{"compound": "In₂BPSb₂", "space_group": "P3m1, trigonal", "system": "(11-20) surface, 6.3 Å thick film", "method": "r2SCAN+SOC", "remark": "doubtful: it includes the strain energy of another functional's geometry", "E_surf [J/m²]": 0.4}
{"compound": "zirconium monosulfide", "space_group": "P4/nmm, tetragonal", "system": "(110) surface, 5.1 Å thick film", "method": "DFT (PBE)", "E_surf [J/m²]": 0.5}
{"compound": "rock-salt ZrC", "space_group": "Fm-3m", "system": "(001) surface, 14.1 Å film", "method": "DFT (PBEsol)", "remark": "doubtful: it includes the strain energy of another functional's geometry", "E_surf [J/m²]": 1.8, "experiment": "ZrC (Fm-3m): mean surface energy 0.9 J/m²"}
{"compound": "Al₂InN₃", "space_group": "P3m1, trigonal", "system": "(11-20) surface, 9.8 Å thick film", "method": "PET-MAD-S 1.6 (machine-learned potential)", "E_surf [J/m²]": 1.7}